Simulation summary

PBE+D3(BJ) gives trigonal TaReS2Se2 (P3m1, no. 156) a volume of 19 Å³/atom.